DFT results

Crystal	Symmetry	Method	Result
InK₂CsO₃	C2/m	r²SCAN + SOC	magnitude of the valence-band spin splitting 0.00 meV; valence-band spin-splitting coefficient α 0.00 eV Å; CB spin splitting 0.00 meV; coefficient α of the linear-in-k spin splitting in the conduction band 0.00 eV Å
VO2(IO3)	Cc	r²SCAN+rVV10	3d orbital population per V atom (occupied states) 2.9; occupied V 3d band center relative to the valence band maximum -3.23 eV; 5p orbital population per I atom (occupied states) 2.2; occupied I 5p band center relative to the valence band maximum -5.31 eV; 2p orbital population per O atom (occupied states) 4.8; occupied O 2p band center relative to the valence band maximum -2.44 eV